Computed values

With MACE-MPA-0 (machine-learned potential), we obtain for the (010) face of W4Mo4Cr (Fmmm) (9.3 Å thick film) a surface energy of 3.40 J/m².
With r2SCAN+SOC, we obtain for Sn(In) in Hf2CrIn (P4/mmm) (1/8 substitution) a density of states within about 0.4 eV of the Fermi level of 0.615 states/eV per atom.
Calculations on 1T-NbSe2 (P-3m1) with r2SCAN+D3(BJ) yield a density of states within about 0.4 eV of the Fermi level of 0.539 states/eV per atom.
Calculations on In3Al2PN3As (Pm) with PET-OMAD-S (machine-learned potential) (remark: doubtful: the cell and its end members may not have kept one structure) yield an energy of mixing from In3Al2N4As and In3Al2P4As in the R3m structure of 86.77 meV/atom.
Calculations on Ta substituting for Hf (4-fold site) in Hf2Ti6C5 (Cm) (1 in 4) with r2SCAN+SOC yield a density of states within about 0.4 eV of the Fermi level of 0.442 states/eV per atom.
Calculations on a (010) thin film of Sr3PdCu (ca. 8 Å thick, in the ordered crystal's own setting, outermost Sr sites occupied by Na) with PBEsol yield a work function of 3.14 eV.
Calculations on Pt2Ni5Ga2 (C2/m) with OFR2 yield a density of states within about 0.2 eV of the Fermi level of 1.141 states/eV per atom.
With PBEsol, we obtain for Ta3Nb5N8 (P-6m2) an elastic constant C33 of 664.7 GPa, an elastic constant C44 of 218.4 GPa and a Poisson's ratio (Hill average) of 0.244.